At the HSE06@PBE level, GaAs (gallium monoarsenide) (-1% uniaxial strain along [111]) shows a computed electronic band gap of 1.25 eV. Experimentally, unstrained GaAs (F-43m) has a band gap of 1.42 eV (300 K). According to RPBE, tetragonal Cd5Se2Te3 (I-4m2, no. 119) has a computed electronic band gap of 0.52 eV. As measured, CdSe0.4Te0.6 (alloy) has a band gap of 1.32 eV (minimum of gap versus composition).